| Formula | Symmetry | Case | Theory | Remark | Result | measured |
|---|---|---|---|---|---|---|
| orthorhombic CsCaI3 | Pnma | - | r2SCAN+rVV10 | without LO-TO splitting | top zone-centre optical mode 187 cm^-1 | - |
| Sn2P2S6 | Pc, No. 7 | - | r²SCAN | - | energy above hull (E_hull) 0.0 meV/atom; cohesive energy per atom 3.52 eV atom⁻¹; density 3.31 g cm⁻³; formation energy with SOC -0.410 eV atom⁻¹ | density 3.54 g/cm³ (298 K) |
| WMn2B4 | Immm, No. 71 | - | r²SCAN | without LO-TO splitting | top zone-centre optical mode 816 cm^-1 | - |
| CuNbO3F | P-1, No. 2 | - | HSE | - | optical permittivity ε_opt 3.93; index of refraction (n) 1.98; optical birefringence 0.211; electronic zero-frequency reflectivity R(0) 0.108; high-frequency polarizability α_∞ 8.84 Å³ per formula unit | - |
| CuCr2Te4 | Fd-3m | - | r2SCAN+rVV10 | - | distance between the nearest copper and tellurium atoms 2.53 Å; distance between the nearest chromium and tellurium atoms 2.72 Å | - |
| GaAlTe3 | Cc, No. 9 | free holes | HSE06 + SOC | - | maximum power factor divided by relaxation time at 300 K with a Seebeck coefficient magnitude of at least 100 μV/K 4.0 ×10¹⁰ W/(m K² s) | - |
| inverse weberite MnVF5·2H2O | - | - | r2SCAN+U and HSE06 | - | optical permittivity ε_opt 2.21; ionic dielectric constant 4.16; index of refraction (n) 1.49; optical birefringence 0.010; electronic zero-frequency reflectivity R(0) 0.038; high-frequency polarizability α_∞ 9.42 Å³ per formula unit | - |
| Ca3MgMnO6 | R-3c, No. 167 | - | r2SCAN+U and HSE06 | - | highest infrared-active longitudinal optical mode frequency 705 cm^-1 | - |
| Ag2Zn(CO3)2 | R-3, No. 148 | - | r²SCAN | - | √⟨u²⟩ per Cartesian component for Ag at 298 K 0.131 Å; √⟨u²⟩ per Cartesian component for Zn at 298 K 0.106 Å; √⟨u²⟩ per Cartesian component for C at 298 K 0.106 Å; √⟨u²⟩ per Cartesian component for O at 298 K 0.127 Å | - |
| Cu2O | Cmcm, No. 63 | - | HSE | - | optical permittivity ε_opt 5.90; index of refraction (n) 2.43; optical birefringence 0.080; electronic zero-frequency reflectivity R(0) 0.174; high-frequency polarizability α_∞ 5.80 Å³ per formula unit | Cu2O (cuprite, Pn-3m): refractive index 2.84 (single crystal, at 589 nm); Cu2O (phase not stated): electronic permittivity 6.46 (at 5 K or lower) |
| Na3BS3 | C2/c, No. 15 | negative charge carriers (e⁻) | r2SCAN + SOC | - | absolute Seebeck coefficient S(T = 600 K) at doping level N = 1e+18 cm⁻³ -737 uV/K; absolute Seebeck coefficient S(T = 600 K) at doping level N = 1e+19 cm⁻³ -539 uV/K; absolute Seebeck coefficient S(T = 600 K) at doping level N = 1e+20 cm⁻³ -342 uV/K; absolute Seebeck coefficient S(T = 600 K) at doping level N = 1e+21 cm⁻³ -154 uV/K | - |
| HfTiO4 | P2/c, No. 13 | free holes | HSE06 + SOC | - | absolute Seebeck coefficient S(T = 900 K) at doping level N = 1e+18 cm⁻³ 861 uV/K; absolute Seebeck coefficient S(T = 900 K) at doping level N = 1e+19 cm⁻³ 663 uV/K; absolute Seebeck coefficient S(T = 900 K) at doping level N = 1e+20 cm⁻³ 466 uV/K; absolute Seebeck coefficient S(T = 900 K) at doping level N = 1e+21 cm⁻³ 275 uV/K | - |